Calculated properties

Mo2Pt6W [C2/m, monoclinic], neutral W antisite on the Mo site, 27 atoms per supercell by GGA-PBEsol → density of states within about 0.4 eV of the Fermi level 0.545 states/eV per atom
AgC2KMo2 [P-6m2, hexagonal], neutral C vacancy, 24 atoms per supercell by revPBE → density of states within about 0.4 eV of the Fermi level 0.677 states/eV per atom
Al4CuTi [I-4m2, tetragonal], Ag on the Cu site, substitution level 1/4 by revPBE → density of states within about 0.4 eV of the Fermi level 0.454 states/eV per atom
gray antimony (Sb), Bi at a substitutional site, substitution level 1/32 by GGA-PBEsol → density of states within about 0.4 eV of the Fermi level 0.256 states/eV per atom
C5GeSi4Sn2 [Cm, monoclinic], Sb on the Si site (site 1 of 4), substitution level 1/12 by r²SCAN → density of states within about 0.4 eV of the Fermi level 0.093 states/eV per atom
Ti2CuAl [Cmmm] by rSCAN → density of states within about 0.4 eV of the Fermi level 0.902 states/eV per atom
GeNi2Zn [Fm-3m, cubic], neutral Ge vacancy, 32 atoms per supercell by r²SCAN → density of states within about 0.4 eV of the Fermi level 0.519 states/eV per atom
ordered Si2.5Ge1.5C [Cm, monoclinic] by GGA-PBEsol → density of states within about 0.4 eV of the Fermi level 0.167 states/eV per atom
BW [C2/c, monoclinic], neutral B vacancy, 32 atoms per supercell by r²SCAN+rVV10 → density of states within about 0.4 eV of the Fermi level 0.311 states/eV per atom
AgGeY [P31m, trigonal] by GGA-PBEsol → density of states within about 0.4 eV of the Fermi level 0.186 states/eV per atom
fcc Rh by LAK → density of states within about 0.4 eV of the Fermi level 1.471 states/eV per atom
CHfNZr [P3m1, trigonal], Ti on the Hf site, substitution level 1/9 by GGA-PBEsol → density of states within about 0.4 eV of the Fermi level 0.324 states/eV per atom